wurtzite aluminum nitride (P6₃mc, no. 186), Sc–Ge complex (Sc_Al–Ge_Al), charge 0, spin 1/2, about C1 symmetry, nucleus: N with 2 Al at 1.84 to 1.86 Å, 1 Ge at 1.89 Å and 1 Sc at 2.08 Å, 1.89 Å from the atom with the most spin by DD-PBE0 on HSE06 geometries (remark: this charge is never the stable one; the sign means little, as η is near 1) -> quadrupole coupling eQVzz/h of ¹⁴N 1.92 MHz
wurtzite gallium nitride, Ta atom occupying a Ga lattice site (Ta_Ga), charge +1, spin 1/2, about Cs symmetry, nucleus: N with 3 Ga at 1.97 to 1.98 Å and 1 Ta at 2.02 Å, 2.02 Å from the atom with the most spin by r2SCAN on HSE06 geometries -> quadrupole coupling eQVzz/h of ¹⁴N -1.10 MHz, net spin on the atom (in its Voronoi cell) 0.043 electrons